Computed values

We ran r²SCAN on Ag2AlInO4 in C2/m and found that its transverse speed of sound in a polycrystal is 2.563 km/s and its elastic Debye temperature is 366.8 K.
We ran HSE on Zr2Lu3YP6 in Amm2 (-1.5% (010) biaxial strain) and found that its volume is 19.7 Å³/atom.
When Al3PtWTi in Amm2 ([010] axis strained uniaxially by -1%) is calculated with GGA-PBEsol, the density of states within about 0.2 eV of the Fermi level is 0.324 states/eV per atom, the energy relative to the unstrained cell is 0.568 meV/atom and the uniaxial stress, positive in tension is -1.376 GPa.
When Ru3Nb2Mo in P4/mmm is calculated with PET-OMat-S (machine-learned potential) (remark: without LO-TO splitting), the highest zone-center phonon is 194 cm-1.
We ran DFT-LDA on InGa4P5 in Imm2 (remark: doubtful: it includes the strain energy of another functional's geometry) and found that its formation energy is -0.36 eV/atom.
We ran HSEsol on V3NbPt4 in I4/mmm (remark: without LO-TO splitting) and found that its highest zone-center phonon is 269 cm-1.
When Rh6NbHf in P4/mmm is calculated with PET-OMat-S (machine-learned potential), the formation energy is -0.64 eV/atom.
We ran r²SCAN on Zr2AuZn in Pmmm and found that its volume is 19.0 Å³/atom.